Relaxed structures from a DFT study of As on Al's site at the As core of the 90° Shockley partial in AlAs (F-43m)

They can include metastable forms and reference structures, such as a clean host or a free molecule. Learned potentials proposed many of the starting structures, and made any amorphous part.

The defect in the dipole's cell (Al287As289, charge -2), relaxed in r2SCAN:
576
Lattice="19.6482 -19.728 0.0167 22.0094 19.728 -0.0284 0 0 16.0645" pbc="T T T"
As 20.445 -16.857 0.021
Al 22.74 -16.032 0.021
As 22.637 -13.57 0.011
Al 18.028 -12.723 0.011
As 17.986 -10.259 0.009
As 11.007 -10.238 0.009
Al 20.306 -9.447 0.008
As 20.334 -6.985 0.009
As 27.183 -7.033 0.002
Al 22.654 -6.164 0.007
Al 29.476 -6.231 0.031
Al 8.603 -6.132 0.012
Al 15.716 -6.135 0.001
As 8.509 -3.675 0.019
As 15.844 -3.681 -0.001
As 22.787 -3.708 0.009
As 36.235 -3.719 -0.002
Al 3.807 -2.876 0.015
Al 18.204 -2.86 0.007
Al 31.709 -2.923 0.016
Al 25.101 -2.822 0.002
As 31.477 -0.46 0.04
As 18.579 -0.417 -0.001
As 38.252 -0.406 -0.01
Al 1.126 0.413 0.039
Al 7.927 0.396 0.044
Al 20.905 0.42 -0.007
Al 29.102 0.357 0.004
As 28.471 2.766 -0.011
As 21.215 2.878 -0.006
Al 30.815 3.656 -0.007
Al 16.693 3.773 -0.006
As 30.726 6.132 -0.011
As 16.754 6.217 -0.009
As 23.65 6.162 -0.01
Al 25.994 6.946 -0.003
Al 19.05 7.022 -0.01
Al 33.045 7.008 -0.017
As 12.149 9.435 -0.012
As 26.009 9.419 -0.008
As 19.056 9.475 -0.011
Al 14.451 10.237 -0.011
Al 21.362 10.288 -0.013
Al 28.334 10.257 -0.011
As 14.418 12.678 -0.009
As 21.311 12.746 -0.014
As 28.295 12.727 -0.015
Al 16.691 13.552 -0.014
Al 23.622 13.559 -0.015
As 23.505 16.018 -0.016
Al 18.86 16.858 -0.02
As 29.453 -3.779 0.06
As 3.457 -0.426 0.087
Al 13.972 0.62 0.252
Al 11.65 0.606 1.363
Al 24.426 0.384 1.814
As 12.25 -3.575 1.861
As 10.976 2.933 1.923
Al 27.125 3.566 1.94
As 16.992 -16.834 2.029
Al 19.301 -16.018 2.031
As 19.185 -13.557 2.021
As 26.073 -13.529 1.995
Al 14.542 -12.704 2.022
Al 21.493 -12.742 2.019
As 21.448 -10.282 2.016
As 28.337 -10.274 1.999
As 14.502 -10.233 2.013
Al 23.753 -9.459 2.016
Al 30.647 -9.496 2.008
Al 9.831 -9.404 2.023
Al 16.833 -9.422 2.019
As 30.624 -7.058 2.02
As 16.859 -6.957 2.023
As 23.768 -7.007 2.018
As 9.835 -6.91 2.019
Al 26.078 -6.212 2.019
Al 32.916 -6.244 2.003
Al 12.185 -6.059 1.953
Al 19.196 -6.147 2.018
As 26.135 -3.76 2.016
As 32.861 -3.802 1.982
As 5.024 -3.685 2.031
As 19.327 -3.686 2.024
Al 21.671 -2.856 2.004
Al 35.099 -2.888 2.009
Al 14.692 -2.811 1.988
As 22.04 -0.41 1.993
As 34.885 -0.42 2.002
Al 17.538 0.42 2.031
Al 32.58 0.408 1.961
Al 39.335 0.436 2.01
As 24.733 2.841 1.965
As 32.034 2.837 2.005
As 4.235 2.863 2.01
As 17.776 2.883 2.002
Al 20.082 3.715 1.999
Al 34.351 3.72 2.006
Al 6.497 3.75 1.969
Al 13.241 3.799 1.969
As 27.182 6.067 1.984
As 13.301 6.234 1.998
As 20.179 6.178 1.999
As 34.229 6.186 1.994
Al 29.516 6.931 1.994
Al 8.721 7.013 1.96
Al 15.605 7.007 2
Al 22.496 6.995 1.995
As 29.522 9.425 1.995
As 15.605 9.451 1.999
As 22.519 9.459 1.997
Al 17.897 10.283 1.997
Al 24.843 10.271 1.995
As 17.845 12.737 1.996
As 24.804 12.739 1.997
Al 20.14 13.563 1.994
Al 27.126 13.577 1.998
As 20.017 16.019 1.991
Al 22.31 16.846 1.991
As 22.004 19.304 2.003
Al 7.348 -2.801 2.063
As 15.266 -0.417 2.064
Al 4.648 0.416 2.073
Al 28.434 -3.003 2.151
As 7.028 -0.351 2.188
As 29.021 -0.557 2.476
As 11.794 -0.39 3.678
As 31.352 -0.617 3.772
Al 11.194 -2.761 3.931
As 25.344 -0.422 3.928
As 20.45 -16.857 4.041
Al 22.749 -16.033 4.038
As 22.636 -13.574 4.028
As 15.709 -13.542 4.031
Al 18.027 -12.728 4.031
Al 24.933 -12.749 4.02
As 10.991 -10.276 4.027
As 17.988 -10.266 4.024
As 24.883 -10.298 4.021
Al 20.306 -9.45 4.024
Al 27.186 -9.499 4.015
Al 13.317 -9.399 4.014
As 27.174 -7.061 4.027
As 20.335 -6.989 4.023
As 13.33 -6.907 3.994
Al 22.651 -6.163 4.024
Al 15.689 -6.118 4.028
Al 8.677 -6.018 4.031
As 15.79 -3.65 4.038
As 22.769 -3.702 4.023
As 36.236 -3.721 4.019
As 8.707 -3.5 4.04
Al 31.714 -3.053 3.983
Al 3.78 -2.884 4.03
Al 25.099 -2.908 4.031
Al 18.173 -2.845 4.023
As 3.439 -0.43 4.033
As 38.246 -0.408 4.027
Al 1.112 0.412 4.033
Al 14.09 0.396 4.039
Al 20.912 0.426 4.011
Al 35.922 0.436 4.029
As 28.247 2.81 4.02
As 14.333 2.869 3.963
As 21.224 2.879 4
As 35.524 2.889 4.021
As 7.574 3.006 4.002
Al 30.752 3.537 4.007
Al 16.629 3.7 4.001
Al 23.568 3.689 3.974
Al 37.838 3.722 4.017
Al 9.874 3.78 3.954
As 30.67 6.047 4.002
As 9.865 6.224 3.959
As 16.724 6.162 4.007
As 23.662 6.157 3.991
Al 12.162 7.018 4
Al 19.026 6.993 4.006
Al 26.003 6.955 3.98
Al 33.009 6.957 4.003
As 26.031 9.438 3.992
As 12.149 9.452 4.002
As 19.041 9.453 4.007
Al 14.451 10.25 4.003
Al 21.349 10.275 4.004
Al 28.359 10.294 3.998
As 14.414 12.691 3.997
As 21.298 12.735 4.005
As 28.356 12.786 3.998
Al 16.691 13.552 4.005
Al 23.609 13.551 4.002
As 23.484 16.01 4.003
Al 18.86 16.858 4.003
Al 29.487 -6.332 4.054
As 29.479 -3.92 4.118
As 18.569 -0.402 4.075
Al 8.051 0.606 4.279
As 27.731 0.339 4.358
Al 10.372 0.601 5.39
Al 32.326 0.341 5.9
As 10.992 2.933 5.94
As 19.18 -13.561 6.042
As 26.067 -13.539 6.041
Al 14.511 -12.733 6.032
Al 21.49 -12.743 6.038
As 14.486 -10.258 6.018
As 21.448 -10.28 6.033
As 28.334 -10.296 6.019
Al 23.754 -9.451 6.026
Al 30.648 -9.526 6.036
Al 9.828 -9.414 6.033
Al 16.82 -9.443 6.029
As 16.854 -6.979 6.024
As 23.777 -6.991 6.031
As 9.834 -6.919 6.035
Al 32.911 -6.265 6.023
Al 19.188 -6.162 6.028
Al 26.09 -6.179 6.031
Al 12.18 -6.063 6.022
As 32.849 -3.83 6.003
As 5.001 -3.716 6.026
As 19.314 -3.703 6.023
As 26.198 -3.713 6.046
As 12.24 -3.575 6.025
Al 21.651 -2.872 6.027
Al 35.071 -2.887 6.015
Al 7.313 -2.819 6.032
As 22.005 -0.423 6.014
As 34.714 -0.435 5.956
Al 24.319 0.432 6.002
As 31.94 2.784 6.032
As 4.224 2.863 6.034
As 17.753 2.876 6.014
As 24.687 2.875 6.004
Al 6.495 3.742 6.035
Al 13.278 3.731 5.981
Al 20.073 3.7 6.007
Al 27.047 3.671 6.039
Al 34.286 3.664 6.026
As 27.151 6.138 6.003
As 34.194 6.141 6.014
As 13.298 6.183 5.996
As 20.176 6.165 6.011
Al 29.503 6.932 6.007
Al 8.719 6.992 5.98
Al 15.594 6.997 6.013
Al 22.496 6.98 6.003
As 15.595 9.449 6.015
As 22.516 9.444 6.007
As 29.518 9.425 6.005
Al 17.891 10.28 6.015
Al 24.839 10.255 6.001
As 17.837 12.736 6.018
As 24.794 12.72 6.004
Al 20.135 13.563 6.015
Al 27.114 13.555 6.001
As 20.013 16.021 6.017
Al 22.308 16.848 6.017
As 22.021 19.31 6.033
As 16.987 -16.844 6.058
Al 19.296 -16.025 6.052
As 30.63 -7.103 6.055
Al 14.653 -2.79 6.065
As 6.753 -0.419 6.108
Al 4.478 0.401 6.075
Al 17.374 0.427 6.071
Al 39.32 0.423 6.055
Al 28.53 -2.94 6.152
As 14.989 -0.344 6.186
As 29.262 -0.565 6.389
As 10.226 -0.408 7.688
Al 10.83 -2.789 7.94
As 31.375 -0.708 7.856
As 15.678 -13.566 8.044
As 22.633 -13.576 8.045
Al 18.002 -12.742 8.047
Al 24.919 -12.723 8.035
As 10.984 -10.284 8.044
As 17.971 -10.276 8.041
As 24.874 -10.281 8.036
Al 20.293 -9.457 8.04
Al 27.181 -9.501 8.025
Al 13.316 -9.436 8.03
As 27.165 -7.065 8.036
As 13.355 -6.96 8.008
As 20.321 -6.994 8.04
Al 22.639 -6.169 8.039
Al 8.604 -6.133 8.044
Al 15.704 -6.149 8.034
As 15.835 -3.691 8.03
As 22.751 -3.709 8.039
As 36.2 -3.715 8.04
Al 31.744 -3.1 8.045
Al 3.805 -2.88 8.049
Al 18.194 -2.866 8.037
Al 25.07 -2.88 8.034
As 18.572 -0.423 8.025
As 25.393 -0.429 8.002
As 38.123 -0.416 8.024
Al 20.891 0.425 8.02
Al 27.735 0.352 8.039
As 28.203 2.804 8.021
As 35.467 2.825 8.03
As 7.638 2.869 8.015
As 21.202 2.877 8.024
As 14.417 3.02 8.017
Al 30.619 3.556 8.024
Al 23.538 3.701 8.025
Al 37.786 3.691 8.03
Al 9.892 3.761 7.954
Al 16.7 3.772 8.028
As 30.657 6.061 8.014
As 9.861 6.202 7.983
As 16.756 6.218 8.025
As 23.645 6.161 8.02
Al 32.99 6.945 8.023
Al 12.167 6.979 8.008
Al 19.056 7.017 8.025
Al 25.981 6.967 8.021
As 12.155 9.413 8.018
As 26.003 9.433 8.017
As 19.056 9.472 8.023
Al 14.444 10.25 8.025
Al 21.365 10.28 8.02
Al 28.334 10.254 8.016
As 14.398 12.696 8.032
As 21.309 12.738 8.02
As 28.296 12.724 8.014
Al 23.622 13.55 8.018
Al 16.674 13.561 8.022
As 23.504 16.009 8.019
Al 18.825 16.861 8.016
As 20.449 -16.863 8.059
Al 22.741 -16.036 8.056
Al 29.48 -6.351 8.07
As 29.496 -3.948 8.118
As 8.511 -3.676 8.051
As 3.456 -0.431 8.123
Al 35.711 0.341 8.1
Al 1.125 0.407 8.081
Al 7.933 0.394 8.076
Al 13.983 0.621 8.286
Al 11.657 0.606 9.396
As 12.252 -3.578 9.893
As 26.071 -13.538 10.026
Al 21.484 -12.747 10.05
As 14.47 -10.285 10.044
As 21.441 -10.288 10.046
As 28.333 -10.292 10.029
Al 23.746 -9.462 10.047
Al 30.655 -9.546 10.047
As 23.759 -7.007 10.047
As 9.835 -6.913 10.049
Al 26.069 -6.204 10.042
Al 12.184 -6.063 9.984
As 26.142 -3.749 10.04
Al 21.643 -2.866 10.05
Al 14.694 -2.812 10.023
As 21.964 -0.413 10.048
Al 24.3 0.425 10.025
Al 39.281 0.409 10.021
As 31.776 2.7 10.038
As 4.239 2.858 10.041
As 10.98 2.932 9.956
As 17.782 2.879 10.038
As 24.69 2.87 10.034
Al 34.204 3.549 10.029
Al 6.499 3.744 10.001
Al 20.091 3.708 10.049
Al 27.06 3.673 10.033
Al 13.246 3.799 10.004
As 27.147 6.142 10.033
As 34.15 6.063 10.025
As 13.303 6.234 10.037
As 20.186 6.171 10.036
Al 29.5 6.935 10.03
Al 8.719 7 9.991
Al 15.605 7.012 10.033
Al 22.505 6.985 10.041
As 29.519 9.427 10.025
As 15.599 9.459 10.035
As 22.523 9.45 10.033
Al 17.893 10.286 10.03
Al 24.846 10.264 10.036
As 17.834 12.74 10.028
As 24.806 12.732 10.031
Al 20.131 13.561 10.024
Al 27.127 13.573 10.029
As 20.003 16.016 10.018
Al 22.297 16.842 10.019
As 21.972 19.297 10.024
As 16.983 -16.854 10.052
Al 19.289 -16.027 10.058
As 19.175 -13.566 10.05
Al 14.475 -12.772 10.051
Al 16.805 -9.453 10.05
Al 9.828 -9.409 10.053
As 30.638 -7.127 10.061
As 16.841 -6.981 10.054
Al 19.177 -6.163 10.05
Al 32.9 -6.239 10.067
As 32.856 -3.799 10.092
As 5.026 -3.688 10.062
As 19.304 -3.699 10.057
Al 28.447 -2.956 10.07
Al 7.35 -2.802 10.094
Al 35.079 -2.817 10.055
As 28.687 -0.497 10.058
As 34.486 -0.452 10.058
As 15.276 -0.418 10.1
Al 31.056 0.296 10.103
Al 4.654 0.412 10.103
Al 17.553 0.416 10.073
As 7.032 -0.353 10.22
As 11.798 -0.39 11.711
Al 35.812 0.363 11.931
Al 24.93 -12.754 12.048
As 24.878 -10.304 12.049
Al 27.181 -9.507 12.039
Al 13.315 -9.402 12.042
As 27.162 -7.073 12.047
As 13.33 -6.91 12.025
Al 29.476 -6.352 12.049
As 29.462 -3.945 12.048
As 36.223 -3.718 12.049
Al 25.072 -2.889 12.046
Al 11.195 -2.761 11.962
As 38.189 -0.414 12.038
Al 1.11 0.408 12.042
Al 27.642 0.407 11.998
As 28.23 2.819 12.041
As 35.491 2.84 12.018
As 14.334 2.869 11.998
As 7.575 3.004 12.035
Al 30.654 3.582 12.046
Al 16.631 3.699 12.035
Al 37.803 3.698 12.02
Al 9.875 3.779 11.987
As 30.664 6.079 12.046
As 9.865 6.223 11.994
As 16.725 6.16 12.037
Al 12.162 7.015 12.043
Al 19.028 6.991 12.04
Al 33.001 6.954 12.028
As 26.031 9.441 12.045
As 19.042 9.452 12.037
Al 14.448 10.256 12.045
Al 21.35 10.273 12.036
Al 28.36 10.296 12.034
As 21.298 12.733 12.032
As 28.358 12.788 12.031
Al 23.609 13.548 12.033
Al 16.684 13.56 12.039
As 23.484 16.007 12.028
Al 18.846 16.86 12.03
As 20.451 -16.861 12.062
Al 22.749 -16.036 12.065
As 15.691 -13.562 12.052
As 22.634 -13.578 12.056
Al 18.011 -12.741 12.056
As 10.991 -10.278 12.054
As 17.978 -10.277 12.053
Al 20.297 -9.458 12.054
As 20.325 -6.997 12.053
Al 22.639 -6.166 12.052
Al 15.688 -6.12 12.061
Al 8.678 -6.016 12.061
As 15.79 -3.653 12.073
As 22.752 -3.709 12.054
As 8.708 -3.499 12.072
Al 31.689 -3.052 12.113
Al 3.78 -2.886 12.058
Al 18.174 -2.848 12.066
As 3.438 -0.432 12.056
As 18.572 -0.405 12.13
As 25.345 -0.433 12.055
Al 14.094 0.396 12.072
Al 20.919 0.42 12.105
As 21.23 2.875 12.059
Al 23.576 3.684 12.072
As 23.667 6.155 12.051
Al 26.006 6.96 12.062
As 12.149 9.448 12.057
As 14.407 12.697 12.053
Al 8.053 0.605 12.311
As 31.196 -0.644 12.432
Al 10.373 0.6 13.422
As 28.965 -0.636 13.741
As 28.335 -10.283 14.049
As 14.498 -10.24 14.047
Al 28.431 -3.035 14.034
As 34.834 -0.422 14.036
Al 39.337 0.428 14.031
As 10.99 2.933 13.974
As 32.002 2.855 14.029
Al 13.276 3.731 14.016
Al 34.33 3.709 14.023
As 13.297 6.183 14.036
As 20.175 6.167 14.048
As 34.223 6.179 14.036
Al 8.72 7.002 14.012
Al 15.595 6.993 14.043
Al 22.494 6.987 14.046
As 15.6 9.441 14.045
As 22.516 9.45 14.043
As 29.521 9.438 14.043
Al 17.894 10.279 14.045
Al 24.84 10.258 14.046
As 17.844 12.735 14.042
As 24.795 12.723 14.04
Al 20.139 13.564 14.041
Al 27.114 13.557 14.034
As 20.021 16.022 14.036
Al 22.314 16.851 14.04
As 22.033 19.312 14.045
As 16.986 -16.842 14.061
Al 19.296 -16.025 14.069
As 19.18 -13.563 14.066
As 26.068 -13.534 14.072
Al 14.534 -12.712 14.057
Al 21.489 -12.747 14.065
As 21.442 -10.287 14.063
Al 23.748 -9.464 14.054
Al 30.64 -9.489 14.076
Al 9.832 -9.404 14.06
Al 16.83 -9.433 14.06
As 30.613 -7.052 14.091
As 16.862 -6.971 14.056
As 23.758 -7.012 14.058
As 9.835 -6.911 14.065
Al 19.196 -6.156 14.062
Al 26.066 -6.213 14.053
Al 32.908 -6.244 14.082
Al 12.183 -6.058 14.052
As 26.121 -3.767 14.058
As 32.847 -3.805 14.107
As 5 -3.714 14.056
As 19.327 -3.698 14.061
As 12.241 -3.571 14.057
Al 21.667 -2.862 14.074
Al 35.082 -2.885 14.058
Al 7.313 -2.818 14.062
Al 14.654 -2.789 14.099
As 6.75 -0.418 14.138
As 22.065 -0.422 14.094
Al 4.475 0.402 14.101
Al 17.37 0.428 14.113
Al 32.534 0.43 14.136
As 24.743 2.837 14.079
As 4.223 2.865 14.064
As 17.751 2.876 14.051
Al 27.129 3.604 14.083
Al 6.495 3.745 14.066
Al 20.071 3.701 14.053
As 27.176 6.095 14.075
Al 29.512 6.948 14.052
As 14.986 -0.343 14.222
Al 24.437 0.365 14.166
As 10.22 -0.408 15.72
As 13.367 -6.937 16.039
Al 10.828 -2.788 15.972
As 25.782 -0.472 16.04
Al 35.93 0.442 16.035
As 7.635 2.873 16.048
As 35.522 2.895 16.046
As 14.412 3.017 16.049
Al 23.559 3.7 16.047
Al 37.839 3.727 16.047
Al 9.889 3.766 15.987
As 9.859 6.209 16.016
Al 12.162 6.994 16.041
As 15.708 -13.534 16.072
Al 24.924 -12.713 16.066
As 24.885 -10.267 16.067
Al 27.194 -9.476 16.057
Al 13.339 -9.407 16.059
